Relaxed structures from a DFT study of Y on Ga's site at the threading screw (c-type) dislocation in GaN (P63mc)

They can include metastable forms and reference structures, such as a clean host or a free molecule. Learned potentials proposed many of the starting structures, and made any amorphous part.

The defect in the dipole's cell (Ga335N336Y, charge -2), relaxed in r2SCAN:
672
Lattice="17.5781 -19.2567 2.5678 20.6375 19.2567 -2.5087 0 0 10.3674" pbc="T T T"
N 15.398 13.306 -1.409
N 16.969 10.539 -1.344
N 23.318 10.563 -1.296
N 24.909 13.326 -1.283
N 20.145 10.55 -1.242
N 18.568 13.307 -1.196
N 21.741 13.319 -1.159
N 20.162 16.075 -0.953
N 23.323 16.088 -0.987
Ga 13.746 8.719 -0.922
Ga 26.516 8.727 -0.869
Ga 15.349 11.468 -0.812
Ga 15.336 5.962 -0.657
Ga 24.908 5.982 -0.662
Ga 16.937 8.712 -0.685
Ga 23.326 8.726 -0.657
Ga 24.93 11.473 -0.721
Ga 20.133 8.717 -0.594
Ga 18.541 11.459 -0.622
Ga 21.736 11.468 -0.593
Ga 16.951 14.211 -0.586
Ga 18.531 5.969 -0.506
Ga 21.723 5.975 -0.505
Ga 20.145 14.209 -0.463
Ga 23.336 14.218 -0.504
Ga 16.938 3.22 -0.324
Ga 20.124 3.226 -0.275
Ga 23.303 3.231 -0.339
Ga 18.566 16.958 -0.251
N 4.267 3.246 -0.247
Ga 21.736 16.963 -0.223
Ga 12.194 0.466 0.026
Ga 15.37 0.471 -0.004
Ga 18.543 0.471 0.005
Ga 21.704 0.478 0.008
Ga 24.851 0.482 -0.012
N 32.838 3.168 0.033
N 7.504 3.24 0.061
N 9.27 0.394 0.237
Ga 2.652 2.29 0.237
Ga 23.365 -2.265 0.364
Ga 5.841 2.292 0.357
Ga 34.464 2.259 0.397
Ga 13.819 -2.286 0.487
N 31.212 5.936 0.512
N 9.053 5.963 0.502
Ga 26.558 -2.243 0.584
Y 30.997 1.719 0.671
N 29.387 3.253 0.742
N 10.618 8.72 0.69
Ga 24.972 -5.013 0.766
N 8.955 -3.152 0.786
N 10.738 3.226 0.81
N 29.658 8.728 0.758
N 7.439 -5.931 0.931
Ga 12.243 -5.031 0.918
Ga 10.637 -2.246 0.946
Ga 9.055 2.393 0.877
Ga 32.851 4.94 0.86
Ga 7.398 5.043 0.874
N 12.216 5.959 0.972
N 28.03 6.006 0.966
N 13.787 8.714 1.034
Ga 26.571 -7.758 1.068
N 31.469 -3.161 1.111
Ga 8.987 7.795 1.146
N 26.473 8.749 1.086
N 15.388 11.458 1.142
Ga 10.652 -7.783 1.156
Ga 28.168 -4.945 1.157
N 24.9 11.502 1.234
N 5.832 -3.169 1.324
N 15.359 5.933 1.299
N 24.852 6.002 1.289
N 16.955 8.699 1.269
N 23.295 8.74 1.295
N 18.555 11.465 1.33
Ga 29.741 -7.757 1.43
Ga 9.069 -4.992 1.374
N 13.787 3.148 1.442
N 26.346 3.281 1.357
Ga 10.581 5.037 1.392
Ga 29.661 5.011 1.375
N 18.532 5.944 1.448
N 21.702 5.961 1.448
N 20.128 8.713 1.358
N 21.725 11.486 1.36
N 16.989 14.223 1.365
Ga 7.482 -7.78 1.513
N 34.584 -3.176 1.504
Ga 29.953 -2.037 1.533
Ga 12.16 7.805 1.532
N 20.151 14.236 1.49
N 23.321 14.253 1.451
N 27.637 0.542 1.622
N 16.947 3.176 1.633
N 23.26 3.203 1.614
Ga 28.103 7.818 1.575
Ga 13.75 10.561 1.634
Ga 31.347 -5.003 1.656
N 7.178 -0.375 1.669
N 20.111 3.19 1.679
Ga 26.522 10.57 1.732
N 18.578 16.995 1.701
N 21.739 17.002 1.731
Ga 5.888 -5.037 1.795
N 4.197 -0.393 1.81
N 33.116 -0.318 1.823
Ga 26.479 5.106 1.838
Ga 15.338 7.798 1.837
Ga 15.36 13.284 1.821
Ga 7.411 -2.256 1.897
N 1.085 -0.413 1.853
N 36.19 -0.415 1.908
N 24.774 0.418 1.936
Ga 27.932 2.317 1.897
Ga 13.743 5.04 1.87
Ga 24.911 7.832 1.864
Ga 16.944 10.542 1.886
Ga 23.33 10.568 1.935
Ga 24.937 13.318 1.946
N 30.283 -0.195 1.977
N 12.242 0.297 1.981
N 15.39 0.401 1.951
N 18.541 0.423 1.96
N 21.679 0.43 1.962
Ga 18.534 7.8 1.998
Ga 21.727 7.811 2.007
Ga 20.139 10.55 1.988
Ga 18.55 13.289 2.031
Ga 32.983 -2.238 2.116
Ga 12.222 2.227 2.058
Ga 16.936 5.051 2.099
Ga 23.313 5.068 2.089
Ga 21.741 13.304 2.071
Ga 4.271 -2.282 2.195
N 2.646 2.355 2.193
Ga 20.126 5.058 2.165
Ga 23.34 16.056 2.242
N 15.431 -16.04 2.32
N 18.637 -16.021 2.257
N 16.995 -2.338 2.28
N 20.173 -2.331 2.257
N 23.357 -2.334 2.324
Ga 8.815 0.349 2.311
Ga 15.365 2.294 2.321
Ga 24.874 2.313 2.264
N 5.822 2.383 2.307
Ga 20.147 16.041 2.277
N 13.827 -2.361 2.439
Ga 18.537 2.304 2.398
Ga 21.71 2.31 2.392
N 34.485 2.372 2.37
N 17.007 -13.294 2.514
N 20.22 -13.283 2.516
N 18.597 -5.078 2.485
N 21.79 -5.074 2.526
N 18.606 -10.553 2.613
N 17.002 -7.82 2.637
N 20.203 -7.813 2.617
N 15.408 -5.086 2.59
N 26.574 -2.338 2.555
Ga 2.64 0.465 2.595
Ga 5.739 0.477 2.59
N 13.784 -13.307 2.678
N 23.431 -13.282 2.693
N 15.398 -10.563 2.698
N 21.814 -10.546 2.685
N 23.404 -7.804 2.749
N 24.986 -5.06 2.72
Ga 16.977 -0.454 2.702
Ga 20.128 -0.448 2.701
Ga 23.264 -0.441 2.719
Ga 26.425 -0.395 2.688
Ga 34.641 0.47 2.679
Ga 37.731 0.46 2.67
Ga 17.039 -16.977 2.809
N 13.807 -7.825 2.807
Ga 13.833 -0.458 2.757
N 8.971 2.275 2.832
N 7.428 5.068 2.828
N 32.858 5.103 2.824
N 12.194 -10.553 2.93
N 25.015 -10.544 2.913
N 12.23 -5.095 2.87
N 10.681 -2.421 2.906
N 31.234 2.44 2.851
N 26.596 -7.791 3.024
Ga 18.595 -3.207 2.977
Ga 21.772 -3.199 3.005
Ga 31.734 0.556 2.962
Ga 4.219 3.219 2.98
Ga 15.414 -14.24 3.137
Ga 18.613 -14.222 3.067
N 10.612 -7.777 3.113
N 28.186 -5.051 3.112
Ga 15.432 -3.216 3.071
Ga 10.717 -0.535 3.115
N 9.033 7.777 3.105
Ga 21.8 -14.215 3.151
Ga 17.013 -11.48 3.247
Ga 20.202 -11.465 3.245
Ga 17.018 -5.969 3.208
Ga 20.196 -5.957 3.181
Ga 24.962 -3.167 3.159
Ga 18.608 -8.718 3.262
Ga 21.793 -8.706 3.322
Ga 23.379 -5.942 3.302
N 9.016 -4.994 3.335
Ga 7.386 3.188 3.274
Ga 32.881 3.238 3.276
N 29.628 5.038 3.327
Ga 13.82 -11.496 3.404
Ga 23.386 -11.459 3.402
Ga 15.424 -8.734 3.352
N 29.783 -7.775 3.388
Ga 13.848 -5.986 3.393
Ga 12.3 -3.246 3.372
N 29.866 -2.453 3.435
N 10.627 4.98 3.354
Ga 24.974 -8.699 3.53
N 7.438 -7.756 3.47
N 12.202 7.764 3.491
N 28.064 7.802 3.53
Ga 12.235 -8.725 3.585
Ga 26.551 -5.933 3.58
N 31.414 -5.053 3.607
Ga 28.152 -3.193 3.627
N 13.789 10.54 3.591
Ga 10.644 -11.502 3.704
Ga 10.657 -5.944 3.739
Ga 8.982 5.94 3.727
Ga 31.286 5.933 3.728
N 26.49 10.567 3.687
N 5.856 -4.981 3.753
Ga 29.726 -0.558 3.829
N 27.953 2.322 3.844
N 13.789 4.994 3.828
N 26.441 5.075 3.795
N 15.371 7.772 3.793
N 24.887 7.817 3.818
N 16.967 10.539 3.839
N 15.388 13.304 3.773
Ga 9.067 -8.706 3.919
Ga 28.15 -8.689 3.856
N 7.441 -2.171 3.857
Ga 29.677 3.173 3.909
Ga 10.573 8.719 3.917
N 20.145 10.55 3.941
N 23.316 10.567 3.889
N 24.908 13.327 3.901
Ga 29.741 -5.927 4.004
Ga 9.086 -3.171 3.991
N 12.237 2.182 4.004
Ga 10.565 3.149 4.004
N 23.29 5.046 4.044
N 18.546 7.784 3.951
N 21.72 7.798 3.96
Ga 29.704 8.709 3.985
N 18.569 13.301 3.984
N 21.738 13.321 4.025
N 33.01 -2.254 4.063
N 16.955 5.018 4.054
N 20.125 5.032 4.119
Ga 7.485 -5.937 4.159
N 4.275 -2.232 4.15
N 24.851 2.289 4.223
Ga 12.151 5.947 4.199
Ga 28.105 5.96 4.184
N 20.148 16.075 4.231
N 23.316 16.089 4.198
Ga 31.365 -3.24 4.338
N 15.37 2.251 4.275
N 21.702 2.276 4.348
Ga 13.746 8.716 4.262
Ga 26.52 8.724 4.314
N 18.538 2.267 4.353
Ga 15.345 11.466 4.372
Ga 5.91 -3.18 4.55
N 2.678 0.506 4.546
N 5.869 0.54 4.522
Ga 15.337 5.961 4.527
Ga 24.908 5.994 4.524
Ga 16.937 8.711 4.498
Ga 23.324 8.73 4.528
Ga 24.93 11.473 4.463
N 34.569 0.493 4.635
N 37.725 0.498 4.623
Ga 26.482 3.27 4.579
Ga 20.133 8.717 4.589
Ga 18.542 11.455 4.561
Ga 21.735 11.469 4.591
Ga 16.953 14.195 4.592
Ga 34.539 -3.229 4.714
N 13.766 -0.509 4.713
N 16.956 -0.492 4.657
N 20.126 -0.485 4.655
N 23.274 -0.485 4.672
N 26.376 -0.477 4.663
Ga 13.735 3.209 4.665
Ga 18.532 5.969 4.678
Ga 21.723 5.978 4.678
Ga 20.141 14.208 4.72
Ga 23.334 14.219 4.68
N 17.042 -16.91 4.767
N 31.374 0.399 4.837
Ga 28.008 0.514 4.823
Ga 23.31 3.24 4.84
N 18.58 -3.231 4.932
Ga 7.518 -0.404 4.909
N 4.268 3.247 4.937
Ga 16.94 3.22 4.861
Ga 20.128 3.227 4.909
Ga 18.542 16.947 4.932
N 18.619 -14.168 5.022
N 15.381 -3.237 5.027
N 21.779 -3.228 4.962
Ga 4.281 -0.449 5.047
Ga 21.726 16.961 4.96
N 15.422 -14.167 5.094
N 21.812 -14.161 5.104
N 20.199 -5.967 5.135
N 24.988 -3.221 5.12
Ga 1.092 -0.462 5.088
Ga 32.988 -0.528 5.121
Ga 36.138 -0.475 5.147
N 10.468 -0.405 5.094
Ga 24.859 0.512 5.147
N 17.011 -11.439 5.201
N 20.212 -11.435 5.198
N 18.606 -8.704 5.215
N 16.996 -5.972 5.162
Ga 12.195 0.467 5.211
Ga 15.372 0.471 5.18
Ga 18.547 0.473 5.191
Ga 21.713 0.483 5.197
N 7.505 3.239 5.245
N 32.864 3.234 5.246
N 15.403 -8.708 5.306
N 21.81 -8.703 5.276
N 13.792 -5.97 5.349
N 23.406 -5.963 5.258
N 12.164 -3.211 5.335
N 13.809 -11.439 5.359
N 23.413 -11.443 5.357
N 9.269 0.394 5.423
Ga 2.653 2.292 5.421
Ga 15.444 -16.046 5.546
Ga 18.625 -16.043 5.486
N 12.198 -8.709 5.542
N 25.013 -8.711 5.487
N 26.61 -5.952 5.542
Ga 16.995 -2.285 5.509
Ga 20.178 -2.28 5.485
Ga 5.841 2.292 5.541
N 28.237 -3.175 5.603
Ga 23.365 -2.263 5.552
Ga 34.494 2.267 5.585
Ga 17.02 -13.3 5.743
Ga 20.202 -13.291 5.745
N 10.606 -11.466 5.662
N 10.593 -5.941 5.698
Ga 18.602 -5.037 5.715
Ga 13.819 -2.285 5.671
Ga 26.553 -2.233 5.739
N 9.054 5.961 5.686
N 31.237 5.956 5.691
Ga 18.608 -10.544 5.843
N 28.198 -8.715 5.815
Ga 20.2 -7.787 5.848
Ga 15.42 -5.044 5.82
Ga 21.788 -5.027 5.757
Ga 13.837 -13.301 5.897
Ga 23.383 -13.293 5.92
Ga 15.423 -10.552 5.926
Ga 21.794 -10.537 5.915
N 9.022 -8.703 5.876
Ga 17.014 -7.795 5.867
Ga 24.972 -5.007 5.95
Ga 31.301 2.236 5.883
N 29.614 3.189 5.883
N 10.618 8.714 5.874
N 29.659 8.723 5.943
Ga 13.83 -7.801 6.037
Ga 23.387 -7.778 5.979
N 29.791 -5.94 5.963
N 8.954 -3.151 5.97
N 10.74 3.225 5.995
Ga 24.98 -10.541 6.141
N 7.438 -5.93 6.115
Ga 12.243 -5.03 6.101
Ga 10.637 -2.246 6.13
Ga 9.055 2.392 6.061
Ga 7.399 5.042 6.058
Ga 32.882 5.009 6.074
N 28.064 5.956 6.141
Ga 12.236 -10.558 6.155
N 12.218 5.956 6.156
N 13.789 8.707 6.218
Ga 10.652 -7.781 6.34
Ga 26.565 -7.766 6.251
Ga 28.141 -4.98 6.336
N 31.398 -3.159 6.277
Ga 8.986 7.793 6.331
N 26.485 8.728 6.269
N 15.394 11.442 6.325
N 24.906 11.493 6.417
N 5.83 -3.168 6.508
N 26.482 3.172 6.533
Ga 29.711 4.993 6.522
N 15.363 5.929 6.484
N 24.893 5.956 6.479
N 16.96 8.69 6.452
N 20.137 8.702 6.543
N 23.311 8.72 6.481
N 18.566 11.448 6.513
N 21.733 11.475 6.544
N 17.012 14.184 6.544
Ga 29.738 -7.765 6.613
Ga 9.069 -4.991 6.558
Ga 29.714 -2.226 6.645
N 13.792 3.146 6.626
Ga 10.582 5.036 6.576
N 18.54 5.937 6.633
N 21.719 5.947 6.633
N 23.327 14.249 6.634
Ga 7.483 -7.778 6.697
N 34.567 -3.199 6.667
Ga 12.161 7.802 6.716
Ga 28.114 7.786 6.749
N 20.161 14.227 6.673
Ga 31.329 -5.013 6.834
N 28.214 0.339 6.812
N 16.957 3.172 6.817
N 23.314 3.182 6.798
Ga 13.754 10.552 6.819
N 7.175 -0.374 6.854
N 20.134 3.182 6.864
Ga 26.527 10.556 6.914
N 18.591 16.979 6.885
N 21.747 16.999 6.913
Ga 5.887 -5.036 6.978
N 1.062 -0.414 7.04
N 4.189 -0.392 6.995
N 33 -0.442 7.042
Ga 28.138 2.272 7.018
Ga 26.525 5.041 7.021
Ga 15.341 7.793 7.021
Ga 24.929 7.804 7.047
Ga 15.374 13.266 7.004
Ga 7.409 -2.255 7.082
N 36.129 -0.425 7.099
N 15.4 0.4 7.135
N 18.566 0.421 7.145
N 21.744 0.426 7.15
N 24.94 0.411 7.105
Ga 13.745 5.038 7.054
Ga 16.95 10.532 7.069
Ga 23.339 10.555 7.119
Ga 24.941 13.312 7.129
N 29.488 -0.333 7.187
N 12.247 0.296 7.165
Ga 12.225 2.226 7.243
Ga 18.539 7.794 7.182
Ga 21.737 7.8 7.191
Ga 20.147 10.539 7.173
Ga 18.566 13.268 7.217
Ga 32.945 -2.34 7.309
Ga 16.94 5.048 7.283
Ga 20.136 5.052 7.35
Ga 23.331 5.052 7.275
Ga 21.75 13.296 7.254
N 18.639 -16.016 7.441
Ga 4.267 -2.281 7.378
N 20.189 -2.328 7.44
N 2.641 2.353 7.377
Ga 23.346 16.052 7.425
N 15.437 -16.02 7.502
N 17.002 -2.337 7.463
N 23.391 -2.329 7.509
Ga 8.814 0.349 7.496
Ga 15.371 2.293 7.505
Ga 24.936 2.304 7.463
N 34.48 2.33 7.539
N 5.819 2.383 7.49
Ga 20.16 16.034 7.46
N 13.83 -2.361 7.622
Ga 18.551 2.303 7.582
Ga 21.74 2.308 7.578
N 17.014 -13.287 7.699
N 20.222 -13.28 7.7
N 18.601 -5.074 7.669
N 21.797 -5.066 7.711
N 26.632 -2.377 7.709
N 18.61 -10.549 7.797
N 17.006 -7.816 7.821
N 20.206 -7.808 7.801
N 15.411 -5.083 7.774
Ga 31.386 0.407 7.751
Ga 2.627 0.463 7.778
Ga 5.734 0.477 7.774
N 13.803 -13.29 7.858
N 23.431 -13.283 7.877
N 15.405 -10.555 7.881
N 21.815 -10.544 7.869
N 23.406 -7.802 7.933
N 24.995 -5.056 7.905
Ga 13.839 -0.459 7.941
Ga 16.992 -0.453 7.885
Ga 20.165 -0.446 7.883
Ga 23.355 -0.434 7.901
Ga 26.555 -0.449 7.871
Ga 34.537 0.431 7.865
Ga 37.692 0.451 7.851
N 31.264 2.313 7.894
Ga 17.042 -16.971 7.993
N 13.81 -7.822 7.991
N 8.97 2.276 8.016
N 7.428 5.068 8.012
N 32.839 5.055 8.024
N 12.2 -10.546 8.113
N 25.015 -10.546 8.097
N 12.231 -5.094 8.054
N 10.682 -2.421 8.09
N 26.594 -7.801 8.207
Ga 18.605 -3.203 8.161
Ga 21.792 -3.189 8.19
Ga 4.215 3.217 8.164
Ga 15.425 -14.229 8.326
Ga 18.617 -14.219 8.252
Ga 21.801 -14.215 8.335
N 10.611 -7.778 8.297
N 28.186 -5.088 8.297
Ga 15.437 -3.214 8.254
Ga 10.719 -0.535 8.297
N 9.033 7.779 8.289
Ga 17.017 -11.474 8.432
Ga 20.204 -11.463 8.429
Ga 18.611 -8.714 8.446
Ga 17.021 -5.966 8.392
Ga 20.201 -5.952 8.365
Ga 24.997 -3.16 8.351
Ga 15.428 -8.728 8.537
Ga 21.794 -8.703 8.506
Ga 23.384 -5.938 8.485
N 9.017 -4.995 8.519
Ga 7.385 3.188 8.458
Ga 32.872 3.155 8.464
N 10.626 4.981 8.537
N 29.61 5.048 8.49
Ga 13.828 -11.482 8.59
Ga 23.386 -11.46 8.587
N 29.786 -7.792 8.571
Ga 13.85 -5.983 8.576
Ga 12.302 -3.246 8.555
N 29.895 -2.561 8.578
Ga 24.972 -8.703 8.715
N 7.439 -7.76 8.654
N 12.202 7.765 8.675
N 28.06 7.803 8.706
Ga 12.238 -8.72 8.77
Ga 26.547 -5.948 8.773
N 31.426 -5.09 8.786
N 13.79 10.543 8.776
Ga 10.65 -11.489 8.891
Ga 10.658 -5.945 8.922
N 5.857 -4.984 8.936
Ga 28.167 -3.255 8.862
Ga 8.981 5.941 8.911
Ga 31.282 5.918 8.924
N 26.49 10.566 8.869
Ga 28.15 -8.696 9.041
N 7.443 -2.172 9.04
N 27.908 2.222 8.964
N 13.788 4.994 9.011
N 26.446 5.041 8.975
N 15.37 7.774 8.977
N 24.89 7.807 8.999
Ga 9.066 -8.709 9.103
N 18.547 7.784 9.135
N 21.72 7.795 9.144
Ga 10.573 8.722 9.101
Ga 29.751 -5.949 9.19
Ga 9.088 -3.171 9.174
N 33.065 -2.379 9.239
Ga 29.63 -0.77 9.196
N 12.236 2.182 9.187
Ga 10.564 3.149 9.187
Ga 29.481 3.275 9.168
N 16.953 5.019 9.237
N 23.289 5.036 9.227
Ga 29.702 8.706 9.169
Ga 7.486 -5.94 9.343
N 4.278 -2.233 9.334
N 20.123 5.031 9.302
N 24.837 2.262 9.412
Ga 12.151 5.948 9.383
Ga 28.08 5.982 9.384
Ga 31.39 -3.284 9.538
N 15.367 2.251 9.458
N 18.534 2.267 9.536
N 21.695 2.273 9.529
N 31.342 -0.023 9.583
Ga 5.912 -3.181 9.733
N 2.678 0.505 9.728
N 5.869 0.54 9.705
N 26.292 -0.577 9.783
N 16.952 -0.493 9.838
N 20.119 -0.488 9.833
N 23.257 -0.491 9.843
N 34.547 0.461 9.805
N 37.72 0.491 9.801
Ga 13.734 3.21 9.848
Ga 26.471 3.231 9.782
N 17.034 -16.918 9.949
Ga 34.582 -3.281 9.914
N 13.765 -0.51 9.896
N 18.579 -3.233 10.115
N 21.778 -3.23 10.145
Ga 7.519 -0.404 10.092
N 18.614 -14.173 10.206
N 15.38 -3.239 10.21
Ga 32.981 -0.615 10.187
Ga 4.281 -0.45 10.229
Ga 27.901 0.403 10.178
N 15.41 -14.186 10.282
N 21.81 -14.162 10.288
N 16.995 -5.975 10.346
N 20.198 -5.969 10.318
N 24.989 -3.233 10.312
Ga 1.09 -0.463 10.267
Ga 36.13 -0.482 10.321
N 10.468 -0.405 10.276
N 17.007 -11.447 10.385
N 20.21 -11.437 10.382
N 18.604 -8.708 10.399
N 23.405 -5.968 10.441
N 13.802 -11.458 10.545
N 23.413 -11.442 10.541
N 15.4 -8.715 10.491
N 21.81 -8.705 10.46
N 13.791 -5.973 10.533
N 12.164 -3.212 10.519
Ga 15.429 -16.072 10.732
Ga 18.617 -16.05 10.67
N 12.197 -8.715 10.726
N 25.016 -8.708 10.672
N 26.623 -5.941 10.732
Ga 16.994 -2.286 10.692
Ga 20.177 -2.281 10.668
N 10.604 -11.479 10.849
N 28.272 -3.127 10.822
Ga 17.011 -13.31 10.928
Ga 20.198 -13.294 10.929
N 10.593 -5.944 10.882
Ga 18.601 -5.039 10.899
Ga 21.788 -5.029 10.939
Ga 18.604 -10.549 11.027
N 28.201 -8.711 10.999
Ga 20.199 -7.789 11.031
Ga 15.419 -5.045 11.004
Ga 13.82 -13.326 11.092
Ga 23.382 -13.293 11.103
Ga 15.417 -10.562 11.112
Ga 21.792 -10.539 11.099
N 9.022 -8.707 11.059
Ga 17.012 -7.799 11.051
Ga 13.828 -7.804 11.221
Ga 23.386 -7.781 11.162
N 29.804 -5.929 11.15
Ga 12.233 -10.565 11.341
Ga 24.981 -10.539 11.325
